formula  symmetry  case  functional  remark  equilibrium activation energy for diffusion by the Os vacancy mechanism, relative to its most stable site (Os-rich limit) [eV]  Os-rich equilibrium activation enthalpy of diffusion via V_Al, with its most stable site as the zero of energy [eV]  Al-rich equilibrium activation enthalpy of diffusion via V_Os, with its most stable site as the zero of energy [eV]  equilibrium activation energy for diffusion by the Al vacancy mechanism, relative to its most stable site (Al-rich limit) [eV]
Al1 Os1  Pm-3m  dissolved Sn, chemical potentials bounded by the elemental phases or spontaneous vacancy formation, competing compounds not considered  optB86b-vdW on r2SCAN geometries  the same calculation in r2SCAN missed its lab check; this route is in doubt  4.28  5.58  3.39  7.63